DFT results

Ba2CoPtN [P4/mmm] by PET-OMat-S (machine-learned potential) (remark: not the ground state) → polycrystalline shear modulus in the Voigt-Reuss-Hill approximation 29.35 GPa, Young's modulus (Voigt–Reuss–Hill average) 76.72 GPa, single-crystal elastic constant C11 110.2 GPa, single-crystal elastic constant C12 35.22 GPa, single-crystal elastic constant C13 24.07 GPa, single-crystal elastic constant C33 233.8 GPa
orthorhombic CdHg3MgSe5 [Imm2], P = 1.5 GPa by PBEsol → calculated energy gap 0.00 eV
Nb2W3S2Se8 [P3m1] by r2SCAN+rVV10 → formation energy from the elements -0.63 eV atom⁻¹
tetragonal Cs4CrTe4 [I-42m] by HSE06 → calculated energy gap 1.24 eV
orthorhombic Fe2Pd3Pt2Ni [Amm2], under uniaxial strain of -3% in the [010] direction by SOGGA (remark: doubtful) → energy relative to the unstrained structure 12.10 meV/atom
rhombohedral CBrN [R3m] by LDA → frequency of the lowest Γ-point optical mode (negative values denote imaginary frequencies) 155.5 cm⁻¹
tetragonal Nb2Mn3Al [P4/mmm] by r2SCAN → volume 15.3 Å3/atom
rhombohedral Zr4N3 [R-3m] by r2SCAN → mass per unit volume 6.952 g cm⁻³, average nearest-neighbor distance 2.285 Å, lattice constant a 3.264 Å, c-axis lattice parameter 31.61 Å, first-shell ⟨d⟩ at the Zr site 2.295 Å
tetragonal La3LuIn4 [P4/mmm] by PET-OMat-S (machine-learned potential) → single-crystal elastic constant C44 36.31 GPa, Poisson's ratio from the Hill-averaged bulk and shear moduli 0.344
tetragonal VCuAl [P4/nmm] by rSCAN → calculated energy gap 0.00 eV
Cd2PtO4 [Cmmm], on the lattice of Ca2PtO4 by PBE0-1/3 (remark: doubtful) → calculated energy gap 3.51 eV
orthorhombic Ti2VSi3 [Amm2] by LDA (VWN) → electronic density of states near the Fermi level (within about 0.2 eV) 0.671 states/eV per atom